DFT results

## Rb2YAcSe4 (P2/m, monoclinic)
r2SCAN+rVV10 results
electron occupation of the 4p subshell per rubidium atom: 6.0
DOS-weighted average of E − E_VBM over occupied Rb 4p states: -10.25 eV
electron occupation of the 4d subshell per yttrium atom: 1.7
electron occupation of the 6d subshell per actinium atom: 1.8
electron occupation of the 5f subshell per actinium atom: 0.5
DOS-weighted average of E − E_VBM over occupied Ac 5f states: -2.12 eV

## CaLaZnGe (F-43m, cubic)
r²SCAN results
electron occupation of the 5d subshell per lanthanum atom: 2.7
occupied La 5d band center relative to the Fermi level: -2.29 eV
electron occupation of the 4f subshell per lanthanum atom: 0.2
occupied La 4f band center relative to the Fermi level: -1.14 eV
electron occupation of the 3d subshell per zinc atom: 10
occupied Zn 3d band center relative to the Fermi level: -7.60 eV